| compound | symmetry | system | theory | remark | result |
|---|---|---|---|---|---|
| β-silicon nitride | P6_3/m | vacancy on the nitrogen sublattice neighboring an oxygen atom occupying a nitrogen lattice site, on the N site with 3 Si neighbours at a mean 1.73 Å and the N site with 3 Si neighbours at a mean 1.74 Å, net spin 0 μB at charge -2 and 1 μB at charge -3 | r2SCAN | such values missed their lab check | E_rel (q = -2, from the q = -3 geometry) 0.99 eV; Huang–Rhys factor for lattice relaxation after the charge-state change -3 → -2, evaluated in charge state -2 25; ħω_eff, charge state q = -2, along the -2/-3 configuration coordinate 34 meV; E_rel (q = -3, from the q = -2 geometry) 0.97 eV; Huang–Rhys factor for lattice relaxation after the charge-state change -2 → -3, evaluated in charge state -3 22; ħω_eff, charge state q = -3, along the -2/-3 configuration coordinate 37 meV |
| InGaZnO4 (amorphous, low density, 5.53 g/cm³) | - | Ga atom (neighbours O at 1.82, 1.84, 1.85 and 1.85 Å; nearest metal In at 3.03 Å; 4.74 Å from the defect) at an O vacancy with one H 2.3 Å away (charge 0; as H on metal; the missing O was bonded to 1 Ga and 2 Zn; the metals nearest to the vacant site are Ga at 1.6 Å, Zn at 2.0 Å, Zn at 2.7 Å, Ga at 3.0 Å and Ga at 3.7 Å) | r2SCAN | a learned potential made the glass; the structure isn't a minimum in HSE06; it may ionize in a larger cell; this form is never the stable one in HSE06 | s-like net spin within the atom's PAW radius 0.003 electrons; n_p↑ − n_p↓ within the atomic PAW sphere 0.002 electrons; d spin density integrated over the atom's PAW sphere 0.001 electrons |
| the gas-phase silylation Ir(hfac)(CO)2 + SiH4 → Ir(SiH3)(CO)2 + Hhfac | - | Hhfac: hexafluoroacetylacetone (enol), hfac: hexafluoroacetylacetonate | ωB97X-D3(BJ) | - | singlet TS entropy with respect to the isolated reactants (step 2 of 2, 298 K, 1 bar) -131.9 J/(mol K); ZPE(TS) − ΣZPE(separated reactants) for step 2 of 2 on the singlet path -1.9 kJ/mol |
| an O vacancy near the interface of SiO2 on Si(111) | - | 2.2 Å into the amorphous SiO2 from interface 2, at a site bonded to 2 Si | TASK | one site in one model; one charge is only metastable; its rebonding leaves an atom further out short of a bond; the same calculation in HSE06 missed its lab check | ε(+2/0) − E_VBM, Si -0.66 eV |
| titanium disilicide (TiSi2) | Fddd | randomly distributed substitutional S on Si sites, 6.2 per 100 lattice sites, or 9% of the Si sites | PBEsol | - | DOS at E_F 0.26 states/(eV atom) |
| hydroxylated (-111) face of monoclinic-phase HfO2 with singly coordinated OH at 2.3 nm⁻² and bridging OH at 2.3 nm⁻² | - | band of the antisymmetric Hf-O stretch of O bonded to three Hf and Mo (one mode per cell) at the reacting site after the step O-MoO2Cl* + H2O → O-MoO2(OH)* + HCl (earlier: MoO2Cl2 binds at O-H and loses Cl as HCl), 1.3 nm² cell | rev-vdW-DF2 | the product may have lower forms | mean internuclear distance r of the bonds taking part in the stretch 2.217 angstrom |
| a single Rh adatom at an A step (with a square microfacet) of Pd(111) | - | - | transition-state theory on PBEsol | the same calculation in r2SCAN+rVV10 missed its lab check on barriers; the adatom is metastable, as it's lower once it enters or rearranges the surface; the prefactor is assumed, and may be tenfold off | Γ_ex per path for step descent at 25 °C 1.1e+10 s⁻¹; Γ_ex per path for step descent at 100 °C 3.2e+10 s⁻¹; Γ_ex per path for step descent at 250 °C 1.1e+11 s⁻¹ |
| polar o-phase (Pca21) HfO2 (001) layer between two grounded Co-terminated CoSi2 (001) contacts | - | 8 cation planes thick, fluorite-type CoSi2 strained to fit the film, abrupt single-domain model, polarization counted from cubic fluorite, polarized from bottom to top, with one O moved from the film's outermost layer into the electrode at the bottom interface, one per 52 Å², neutral cell | RPBE on r2SCAN+rVV10 geometries | the same calculation in r2SCAN+rVV10 missed its lab check; the electrode is strained by up to 5.6% | total-energy change for uptake of that oxygen atom by the electrode 3.10 eV |
| tantalum disilicide (TaSi2) | P6_222 | zirconium diffusion via vacancies, on Ta's site, paired with a vacancy of Ta, rich limits set by the pure elements or spontaneous vacancies, ignoring other compounds | PBEsol on r2SCAN geometries | the same calculation in r2SCAN missed its lab check; an upper bound; diffusion in real samples may be far faster | Q with thermal equilibrium vacancies (Ta-rich limit) 8.84 eV; Q with thermal equilibrium vacancies (Si-rich limit) 7.10 eV |
| tetragonal SrTiO3 | I4/mcm | Co on Ti's site, charge -1, spin 2, about C1 symmetry, nucleus: Ti with 6 O at 1.87 to 2.04 Å, 3.88 Å from the atom with the most spin | HSE06 | hardly checked against measurements for such a metal; the ground state is unsure; some of the distortion may be the host's own | A_iso(⁴⁷Ti) -1.59 MHz; ⁴⁷Ti anisotropic hyperfine coupling b (A∥ = a + 2b) -0.29 MHz |
| LaF3(0001) surface | - | ligand transfer F* + HI → I* + HF, which hands I to a top La atom (originally bonded to 9 F), 1.33 nm² cell | RPBE//r2SCAN+rVV10 | not checked against measurements; other bonds change too | ΔE_ads before reaction (negative if bound) 0.20 eV; net reaction energy including product desorption, relative to the separated reactants 0.17 eV; reaction energy before product desorption, relative to the separated reactants -0.01 eV; E_des of the gaseous product 0.19 eV |
| Si(100)-(2×1) with the dangling bond of every dimer atom saturated by one Br | - | C atom (in C2H6In; bonded to 3 H and In; one of 2 alike) of reacted InMe3 (split into C2H6BrIn (with Br from the slab, with no bond to the surface) and CH3 (on Si)), coverage 0.85 per nm² | HSE06 ΔSCF on r2SCAN+rVV10 geometries | its lab check passed, but had no case like this; other products may be lower | E_B(C 1s) (adsorbate-free surface E_vac = 0, calibrated to one experimental line) 288.59 eV |